Computed values

| Formula | Symmetry | System | Functional | Result | experiment |
|---|---|---|---|---|---|
| MgIn2GeN4 | Pc | - | r2SCANh | computed band gap Eg 2.07 eV | - |
| Ga6ON5 | P3m1 | - | r2SCAN, from the Fermi surface | average plasma frequency ωp 2.12 eV | - |
| FeVO4 | P-1 | (111) surface | r2SCAN+U | surface energy per unit area 0.77 J m-2 | - |
| chalcopyrite LiGaTe2 | I-42d | gap: HSE06, wavelength: 248, period: 100, width: 30, height: 190 | Meep, on r2SCAN+rVV10 with the gap of HSE06 | WGP extinction ratio at 248 nm 59.4 dB; wire-grid transmission for the passed polarisation at 248 nm 32 % | - |
| VHfO3 | Pnma | - | r2SCAN+U | bulk modulus B 147 GPa | - |
| BiIrZr | F-43m | - | r2SCAN+rVV10 | modulus of rigidity (G) 64 GPa; Young's modulus 169 GPa | - |
| In3AuTe5 | C222 | - | r2SCAN+rVV10 | modulus of rigidity (G) 15 GPa; Young's modulus 39 GPa | - |
| hafnium monoboride | R-3m | spin-orbit: if heavy | the bands' velocities (r2SCAN, with PBEsol's spin-orbit correction) | unscreened plasma frequency (r2SCAN, spin-orbit corrected where applicable) 4.02 eV | - |
| AlCuGe2P4 | I-4 | - | r2SCAN+rVV10 | bulk modulus B 95 GPa | - |
| MgYSeS | Cmcm | - | r²SCAN | rms group velocity of electrons at the Fermi energy 5.62 10⁵ m/s; a-axis plasma energy ħω_p 3.04 eV; Drude plasma frequency for E ∥ b 1.14 eV; plasma frequency ωp along c 4.78 eV | - |
| MnGeB2O6 | R-3 | - | r2SCAN+U | modulus of rigidity (G) 86 GPa; Young's modulus 220 GPa | - |
| MoBO3 | P63/m | - | HSE06 | computed smallest direct gap 3.26 eV; computed band gap in the presence of spin-orbit coupling 3.25 eV; mass density 4.42 g/cm3 | - |
| AlGe3O8 | Cmmm | - | r2SCAN+rVV10 | E_form -2.05 eV atom⁻¹ | - |
| BeCuO2 | P4_2/mmc | temperature: 300 | HSE06 | Γ_4ph/Γ_total of heat-carrying modes (300 K, BTE, HSE06) 3.5 %; phonon mean-free-path at a normalised accumulated thermal conductivity of 0.5 at 300 K (Peierls–Boltzmann equation, HSE06) 67.5 nm | - |
| Ni2FeCrB4 | Pmm2 | - | r²SCAN | total magnetic moment per atom 0.00 Bohr magnetons per atom | - |
| LiPN2 | I-42d | temperature: 300 | HSE06 | lattice thermal conductivity along the c axis at 300 K (BTE, HSE06) 46.11 W m-1 K-1 | - |
| Zr13Mg4O30 | P-1 | temperature: 300 | r²SCAN | max. principal κL (300 K, BTE, r2SCAN) 1.74 W m-1 K-1; average lattice thermal conductivity κL at 300 K without isotope scattering (Boltzmann transport equation, r2SCAN) 1.50 W m-1 K-1; relative weight of four-phonon processes in the scattering of heat-conducting phonons at 300 K (r2SCAN Boltzmann transport) 17.9 %; phonon mean-free-path at a normalised accumulated thermal conductivity of 0.5 at 300 K (Peierls–Boltzmann equation, r²SCAN) 2.0 nm; lattice thermal conductivity κa at 300 K from r2SCAN BTE calculations 1.54 W m-1 K-1; κL along b at 300 K (r2SCAN, phonon BTE) 1.65 W m-1 K-1 | - |
| ZnPt2Ba2 | I4/mmm | - | r²SCAN | width of the energy window where the principal components of Re ε differ in sign 0.20 eV; C* 5; perceptual lightness L* 66; a* 5; color coordinate b* -3; minimum plasma energy over polarizations 2.92 eV | - |
| Co2VTaSi2 | Pmc2_1 | - | r²SCAN | computed band gap Eg 0.00 eV | - |
| Pd2BaO3(100) surface | I4_1/amd | - | r²SCAN | vacuum work function 3.84 eV | - |
| MgYO | Cmce | - | r²SCAN | cell volume per atom 21.0 Å^3/atom | - |
| Sc4CaB4ON2 | P-3m1 | - | r²SCAN | bulk modulus B 173 GPa | - |
| RhPO4 | Cmcm | - | HSE06 | computed smallest direct gap 2.61 eV; computed band gap in the presence of spin-orbit coupling 2.55 eV | - |
| zinc silicon diarsenide | P-42c | - | r²SCAN | r2SCAN electronic dielectric constant 11.19 | ZnSiAs2 (I-42d): electronic permittivity 10.308 (in the basal plane) |
| ordered Ba0.5Ca0.5LaOF3 | Pmma | - | r²SCAN | cell volume per atom 16.3 Å^3/atom | - |
| VHoB4 | Cmmm | - | phonons alone in r2SCAN, at 300 K | electron λ_mfp (300 K, r2SCAN) 15.5 nm | - |
| BaWC2 | Pnma | - | r²SCAN | total magnetic moment per atom 0.00 Bohr magnetons per atom | - |
| barium tungsten oxide | I4_1/amd | - | HSE06 | computed smallest direct gap 6.12 eV | - |
| Na4Ga3Si3O12Br | P-43n | - | HSE06 | computed band gap Eg 5.69 eV | - |
| Al3NaO6H2 | R-3m | - | r²SCAN | bulk modulus B 181 GPa | - |
| W15O50P2 | R-3 | - | r²SCAN | mass density 5.62 g/cm3; energy above the convex hull of competing phases 44 meV/atom; crystal binding energy relative to isolated atoms 6.27 eV atom⁻¹ | - |
| MgCaN | C2/m | - | r²SCAN | cell volume per atom 20.2 Å^3/atom | - |